1. CsCl-type PdIn, Au substituting for Pd, substituted fraction x = 1/16: r2SCAN-L (remark: doubtful: it includes the strain energy of another functional's geometry) substitution energy 0.9 eV
2. cubic cadmium telluride, Pb substituting for Cd, substituted fraction x = 1/16: HSE06 hybrid DFT (remark: doubtful: it includes the strain energy of another functional's geometry) substitution energy 0.9 eV
3. NbRh2Pt (space group P4/mmm), Ti substituting for Nb, 1 in 8: r2SCAN meta-GGA substitution energy -0.8 eV
4. CuIn₂Bi₂ (space group C2/c), Mg substituting for In, substituted fraction x = 1/12: r2SCAN meta-GGA substitution energy -0.3 eV